Simulation summary

| Compound | Space group | experiment | Theory | Remark | Result |
|---|---|---|---|---|---|
| alpha-MoO3 | Pnma | - | PBE+D3 | D3 may have made this false | frequency of the highest optical mode at Γ with LO–TO splitting 1032 cm⁻¹ |
| rutile ZnF2 | P42/mnm | - | r²SCAN | - | frequency of the highest optical mode at Γ with LO–TO splitting 526 cm⁻¹ |
| InTi$_{2}$C | P6$_{3}$/mmc, #194 | - | PBE | the same as without the splitting, since it is a metal in PBE | frequency of the highest optical mode at Γ with LO–TO splitting 624 cm⁻¹ |
| inverse spinel magnesium ferrite | Imma, #74 | - | PBE | the same as without the splitting, since it is a metal in PBE | frequency of the highest optical mode at Γ with LO–TO splitting 604 cm⁻¹ |
| rock-salt BaSe | Fm-3m | zone-centre LO phonon = 156 cm⁻¹ | r2SCAN+D4 | - | frequency of the highest optical mode at Γ with LO–TO splitting 173 cm⁻¹; long-wavelength LO phonon frequency ω$_{LO}$ 173 cm⁻¹ |
| layered lithium cobalt dioxide | R$\bar{3}$m, #166 | - | HSEsol | - | frequency of the highest optical mode at Γ with LO–TO splitting 754 cm⁻¹ |
| zinc-blende cadmium(II) telluride | F$\bar{4}$3m, #216 | zone-centre LO phonon = 21.1 meV (bulk) | RPBE | - | frequency of the highest optical mode at Γ with LO–TO splitting 147 cm⁻¹; long-wavelength LO phonon frequency ω$_{LO}$ 147 cm⁻¹ |
| orthorhombic neodymium gallium oxide | - | - | HSE06 | - | frequency of the highest optical mode at Γ with LO–TO splitting 697 cm⁻¹ |
| GdFeO3-type TiYO$_{3}$ | - | - | r2SCAN+U, harmonic | with Born charges and ε∞ in PBEsol+U | frequency of the highest optical mode at Γ with LO–TO splitting 678 cm⁻¹ |
| cubic diamond (carbon) | - | zone-centre LO phonon = 1332 cm⁻¹ (diamond) | r2SCAN+D4 | - | frequency of the highest optical mode at Γ with LO–TO splitting 1330 cm⁻¹ |
| geikielite (magnesium titanium trioxide) | - | - | revPBE+D3 | - | frequency of the highest optical mode at Γ with LO–TO splitting 800 cm⁻¹ |
| α-beryllium monoxide | - | zone-centre LO phonon = 1095 cm⁻¹ (wurtzite, single crystal, E1) | LDA | - | frequency of the highest optical mode at Γ with LO–TO splitting 1108 cm⁻¹ |
| hausmannite (manganomanganic oxide) | - | - | r2SCAN+D4 | with HSE06's ε∞ | frequency of the highest optical mode at Γ with LO–TO splitting 710 cm⁻¹ |
| rock-salt lanthanum monosulphide | Fm$\bar{3}$m, #225 | - | r2SCAN+D3 | the same as without the splitting, since it is a metal in r²SCAN+D3 | frequency of the highest optical mode at Γ with LO–TO splitting 265 cm⁻¹ |
| cubic strontium titanium trioxide | Pm$\bar{3}$m, #221 | - | LDA | - | frequency of the highest optical mode at Γ with LO–TO splitting 790 cm⁻¹ |
| AlB2-type MgB2 | P6/mmm | - | r2SCAN-L | the same as without the splitting, since it is a metal in r²SCAN-L | frequency of the highest optical mode at Γ with LO–TO splitting 693 cm⁻¹ |
| huanzalaite (magnesium wolframate) | - | - | PBEsol | - | frequency of the highest optical mode at Γ with LO–TO splitting 904 cm⁻¹ |
| B1 cadmium monoxide | - | zone-centre LO phonon = 65.5 meV | BLYP | the same as without the splitting, since it is a metal in BLYP | frequency of the highest optical mode at Γ with LO–TO splitting 204 cm⁻¹ |
| calcium dihydroxide (Ca(OH)$_{2}$) | P$\bar{3}$m1, #164 | - | r2SCAN+D4 | - | frequency of the highest optical mode at Γ with LO–TO splitting 3815 cm⁻¹ |
| zinc-blende aluminium antimonide | - | zone-centre LO phonon = 340 cm⁻¹ (zincblende) | LDA | - | frequency of the highest optical mode at Γ with LO–TO splitting 333 cm⁻¹; long-wavelength LO phonon frequency ω$_{LO}$ 333 cm⁻¹ |
| RbFeMo2O8 | P-3m1 | - | r2SCAN+U, harmonic | with Born charges and ε∞ in PBEsol+U | frequency of the highest optical mode at Γ with LO–TO splitting 984 cm⁻¹ |
| 211 MAX phase vanadium aluminium carbide | - | - | vdW-DF-cx | the same as without the splitting, since it is a metal in vdW-DF-cx | frequency of the highest optical mode at Γ with LO–TO splitting 715 cm⁻¹ |
| wurtzite aluminium nitride | P6$_{3}$mc, #186 | zone-centre LO phonon = 894 cm⁻¹ (298 K) | LDA | - | frequency of the highest optical mode at Γ with LO–TO splitting 916 cm⁻¹ |
| B1 lead monoselenide | - | zone-centre LO phonon = 133 cm⁻¹ (NaCl type, 300 K) | BLYP | - | frequency of the highest optical mode at Γ with LO–TO splitting 128 cm⁻¹; long-wavelength LO phonon frequency ω$_{LO}$ 128 cm⁻¹ |
| zinc-blende indium monoantimonide | F$\bar{4}$3m, #216 | zone-centre LO phonon = 190 cm⁻¹ (300 K) | HSE06+D3 | - | frequency of the highest optical mode at Γ with LO–TO splitting 200 cm⁻¹; long-wavelength LO phonon frequency ω$_{LO}$ 200 cm⁻¹ |
| diamond cubic elemental tin | - | zone-centre LO phonon = 197 cm⁻¹ (α-Sn, diamond structure, degenerate with TO) | r2SCAN+D3 | the same as without the splitting, since it has no polar mode | frequency of the highest optical mode at Γ with LO–TO splitting 192 cm⁻¹ |
| SrM (SrFe$_{12}$O$_{19}$) | P6$_{3}$/mmc, #194 | - | PBE+D3 | D3 may have made this false; the same as without the splitting, since it is a metal in PBE+D3 | frequency of the highest optical mode at Γ with LO–TO splitting 614 cm⁻¹ |
| Cs2SO4 | Pnma | - | PBE0 | - | frequency of the highest optical mode at Γ with LO–TO splitting 1180 cm⁻¹ |
| B3 aluminum monophosphide | - | zone-centre LO phonon = 62.1 meV (zincblende) | PBEsol | - | frequency of the highest optical mode at Γ with LO–TO splitting 488 cm⁻¹; long-wavelength LO phonon frequency ω$_{LO}$ 488 cm⁻¹ |
| CrBr3 | R-3 | - | HSEsol | - | frequency of the highest optical mode at Γ with LO–TO splitting 328 cm⁻¹ |
| zircon-type terbium(III) phosphate | - | - | r²SCAN | - | frequency of the highest optical mode at Γ with LO–TO splitting 1179 cm⁻¹ |
| cubic gallium monophosphide | - | zone-centre LO phonon = 50.2 meV (Raman scattering) | HSE06 | - | frequency of the highest optical mode at Γ with LO–TO splitting 402 cm⁻¹; long-wavelength LO phonon frequency ω$_{LO}$ 402 cm⁻¹ |